DFT results

the gas-phase dissociative ionization e⁻ + FeCpEt(CO) → FeEt(CO)⁺ (rearranged) + Cp + 2 e⁻ | ωB97M-V//ωB97X-D3(BJ) (remark: not checked against measurements; a ground state's spin is unsure; spin-contaminated) | thermochemical threshold energy at 0 K 10.10 eV